PBEsol predicts that Ba2CdSe3 (Pnma) has a volumetric mass density of 5.72 g/cm3 and an energy relative to competing phases of -30 meV atom⁻¹.
PBEsol gives Sc2Ni2In (P4/mbm) a volumetric mass density of 6.49 g/cm3, an energy relative to competing phases of 12 meV atom⁻¹ and a DOS at EF of 0.58 per eV per atom.
r2SCAN predicts that KGe3As3 (Pbam) has a volumetric mass density of 4.19 g/cm3, an energy relative to competing phases of -23 meV atom⁻¹ and an atomisation energy per atom of 3.28 eV per atom.
r2SCAN gives TiAl2Si (I4/mmm) a volumetric mass density of 3.64 g/cm3, an energy relative to competing phases of 28 meV atom⁻¹, an atomisation energy per atom of 4.54 eV per atom and a DOS at EF of 0.45 per eV per atom.